Computed values

[r2SCAN meta-GGA] Mg3S4Zn (space group I-42m, no. 121): hole polaron level depth (ε_pol − E_VBM) = 0.66 eV, energy gain upon hole self-trapping = 0.01 eV
[r2SCAN+rVV10] Ta2W2O11 (space group R-3m): hole polaron level depth (ε_pol − E_VBM) = 1.69 eV, energy gain upon hole self-trapping = 0.64 eV, depth of the self-trapped hole level on O = 1.69 eV